{"compound": "saddle point for acidic hydrolysis of the Zr-O bond in Zr(OH)3-OZr(OH)3, a cluster model of ZrO2, by H3O⁺ in water", "system": "2 further explicit waters, etchant at 1 mol/L, hydrolysis; at this point: Zr-O breaks", "method": "ωB97M-V/SMD//B3LYP-D4", "bond order (Wiberg) of the Zr–O linkage to the departing fragment": 0.05, "q_IAO(central Zr) [e]": 1.88, "IAO atomic charge on the departing O atom [e]": -0.82}
{"compound": "first transition state (TS1) along the pathway by which H3PO4 breaks the Zr–O bond of Zr(OH)3-OZr(OH)3 (a cluster representing ZrO2) in water", "system": "2 further explicit waters, etchant at 1 mol/L, a path on which the metal first binds the new group; at this point: Zr-O forms", "method": "ωB97M-V/SMD//B3LYP-D4", "bond order (Wiberg) of the Zr–O linkage to the departing fragment": 0.94, "q_IAO(central Zr) [e]": 1.82, "IAO atomic charge on the departing O atom [e]": -0.82, "WBI(Zr–O, forming)": 0.04}
{"compound": "the second transition state in the aqueous cleavage of the Zr-O bond of ZrF3-OSi(OH)3 (a cluster model of a silicate of Zr) by HCl", "system": "3 further explicit waters, etchant at 1 mol/L, its parts already together, a path on which the metal first binds the new group; at this point: H transfer", "method": "ωB97M-V/SMD//B3LYP-D4", "bond order (Wiberg) of the Zr–O linkage to the departing fragment": 0.44, "q_IAO(central Zr) [e]": 1.79, "IAO atomic charge on the departing O atom [e]": -0.94}